With PBEsol on HSE06 geometries, we obtain for a pair made of B at the Al position and a missing Al atom in wurtzite AlN (space group P63mc, no. 186) (charge -1, spin 1, about C1 symmetry, nucleus: N with 1 B at 1.59 Å and 2 Al at 1.94 to 1.95 Å, with the most spin) a ¹⁴N Fermi contact hyperfine constant of 10.3 MHz, a ¹⁴N anisotropic hyperfine constant b (A∥ = a + 2b) of 16.0 MHz, a ¹⁴N quadrupole coupling constant e²qQ/h of 3.62 MHz and a spin-up minus spin-down electron count in the atom's Voronoi cell of 0.687 electrons.